First-principles data

| compound | space group | system | functional | remark | result |
|---|---|---|---|---|---|
| Ge/Si0.34375Ge0.65625 on Si0.5Ge0.5(110) | - | - | HSE06 + SOC | - | ΔE_c (second layer relative to the first layer) -0.0314 eV; ΔE_v (first layer relative to the second layer) 0.363 eV; calculated bandgap of the first layer 0.548 eV; calculated bandgap of the second layer 0.880 eV |
| Ge/Si0.0625Ge0.8125Sn0.125 heterostructure on Ge(110) | - | - | HSE06 + SOC | - | ΔE_c (second layer relative to the first layer) -0.135 eV; ΔE_v (first layer relative to the second layer) -0.191 eV; calculated bandgap of the first layer 0.716 eV; calculated bandgap of the second layer 0.390 eV |
| SiS2(100)/cubic HfO2(111) heterointerface | - | - | r²SCAN+rVV10 with HSE06 band edges | - | ΔE_v (film relative to the substrate) 0.891 eV; ΔE_c (film relative to the substrate) -0.665 eV |
| Ta4AlC3(0001) deposited on Zr5Al3C(0001) | - | - | r²SCAN+rVV10 | - | work of separation (WoS) 4.29 J m⁻²; shortest interatomic distance across the interface 2.76 Å; work function difference (film minus the substrate) 0.700 eV |
| PbS(110) deposited on SrZrN2(10-14) | - | - | r²SCAN+rVV10 | - | work of separation (WoS) 0.754 J m⁻²; shortest interatomic distance across the interface 2.30 Å; potential step due to the interface dipole 1.22 eV |
| Ag(100)/single-layer antimonene junction | - | - | r²SCAN+rVV10 with HSE06 band edges | this method failed a lab check: a barrier's change between two contacts, against spectra | electron Schottky barrier 0.647 eV; hole Schottky barrier 0.823 eV |
| P63/mmc Zr(0001) on F-43m InAs(111)A | - | - | r²SCAN+rVV10 | - | shortest interatomic distance across the interface 2.59 Å; potential step due to the interface dipole 0.0785 eV |
| Li2Se(110) deposited on ScNiSb(110), fit 2 | - | - | r²SCAN+rVV10 | - | work of separation (WoS) 0.856 J m⁻²; shortest interatomic distance across the interface 2.54 Å; potential step due to the interface dipole -0.781 eV |
| GaAsSb (Sb fraction 0.3125)/AlAs heterostructure on GaAs(001) | - | - | HSE06 + SOC | - | ΔE_c (second layer relative to the first layer) -0.00422 eV; ΔE_v (first layer relative to the second layer) 1.07 eV; calculated bandgap of the first layer 0.909 eV; calculated bandgap of the second layer 1.97 eV |
| TiN(100) deposited on MgO2H2(0001) | - | - | r²SCAN+rVV10 | - | shortest interatomic distance across the interface 1.84 Å; potential step due to the interface dipole 1.48 eV |
| Au(111) deposited on CdAs2O6(10-10) | - | - | r²SCAN+rVV10 | this method failed a lab check: work of separation | work of separation (WoS) 0.515 J m⁻² |
| In3HgBa2 | Cm | - | r²SCAN | - | crystal density 7.03 g cm⁻³; energy relative to competing phases 10 meV per atom; E_coh 2.59 eV per atom; density of states at the Fermi energy 0.41 per eV per atom |
| Ti2Se(100) deposited on TiSi2(010) [Cmcm] | - | - | r²SCAN+rVV10 | - | work of separation (WoS) 3.63 J m⁻²; shortest interatomic distance across the interface 2.51 Å; work function difference (film minus the substrate) -0.420 eV |
| Sb2Te3 on GaSe | - | - | r²SCAN+rVV10 | - | adhesion energy 13.3 meV Å⁻²; interfacial distance 3.56 Å; interface dipole barrier 0.0351 eV |
| P63/mmc ZrNi3(0001) on F-43m CdTe(111)B, fit 2 | - | - | r²SCAN+rVV10 | - | shortest interatomic distance across the interface 2.44 Å; potential step due to the interface dipole -0.453 eV |
| BiOI on PbI2 | - | - | r²SCAN+rVV10 | - | adhesion energy 9.39 meV Å⁻²; interfacial distance 3.77 Å; interface dipole barrier 0.0173 eV |
| Sc2Se3 | Fddd | - | r²SCAN | - | electronic part of the relative permittivity at the r²SCAN level 8.38 |
| AgLaOS(001)/Ca4Bi2O(001) heterointerface | - | - | r²SCAN+rVV10 with HSE06 band edges | - | ΔE_v (film relative to the substrate) -2.52 eV; ΔE_c (film relative to the substrate) -1.05 eV |
| ZrO2 with a Pt3Ta overlayer | - | - | r²SCAN | a learned potential made the glass | metal work function after separation from the dielectric 4.74 eV; rigid work of separation 2.32 J m⁻² |
| Ca(100) deposited on CaZn2As2(10-11) | - | - | r²SCAN+rVV10 | - | shortest interatomic distance across the interface 2.88 Å; potential step due to the interface dipole -0.640 eV |
| hexagonal InGaO3 | P63/mmc | - | r²SCAN | - | net magnetization 0.00 μ_B/atom |
| ordered CdTe0.25Se0.75 | Pmm2 | - | r²SCAN+rVV10 | - | crystal density 5.66 g cm⁻³; energy relative to competing phases 8 meV per atom; E_coh 2.66 eV per atom |
| InP/InAsP (P fraction 0.6875) heterostructure on InP(001) | - | - | HSE06 + SOC | - | ΔE_c (second layer relative to the first layer) -0.148 eV; ΔE_v (first layer relative to the second layer) -0.216 eV; calculated bandgap of the first layer 1.38 eV; calculated bandgap of the second layer 1.02 eV |
| CoAl(110) coating on Sr-terminated SrHfO3(101) | - | - | r²SCAN+rVV10 | - | film–substrate separation 2.38 Å |
| Ir3Fe5 | Cmmm | compare: elements | RPBE | - | bandgap computed using the RPBE functional 0.00 eV |
| Si2N2O(110) deposited on InGaZnO4(11-20) | - | - | r²SCAN+rVV10 | - | work of separation (WoS) 2.13 J m⁻²; shortest interatomic distance across the interface 1.62 Å; potential step due to the interface dipole 1.44 eV |
| Al2Si2O7 | C2/c | - | r²SCAN | - | calculated smallest valence-to-conduction band separation at the same k-point 6.07 eV |
| K2Te(111) deposited on Al5C3N(0001) | - | - | r²SCAN+rVV10 | - | work of separation (WoS) 0.283 J m⁻²; shortest interatomic distance across the interface 2.92 Å; potential step due to the interface dipole -1.42 eV |
| P3121 BaZnO2(01-12) on F-43m ZnSe(110) | - | - | r²SCAN+rVV10 | - | work of separation (WoS) 1.19 J m⁻²; shortest interatomic distance across the interface 1.94 Å; potential step due to the interface dipole -0.922 eV |
| Zn2PN3 | Cmc21 | - | an estimate of the branch point (r²SCAN) | - | branch-point energy relative to the valence band maximum 1.84 eV |
| TiGe2(010) deposited on Ti(0001) | - | - | r²SCAN+rVV10 | - | work of separation (WoS) 3.89 J m⁻²; shortest interatomic distance across the interface 2.55 Å; work function difference (film minus the substrate) -0.0277 eV |
| CaHBr(001)/Bi2Ti4O11(100) heterointerface | - | - | r²SCAN+rVV10 with HSE06 band edges | - | ΔE_v (film relative to the substrate) -0.628 eV; ΔE_c (film relative to the substrate) 0.970 eV |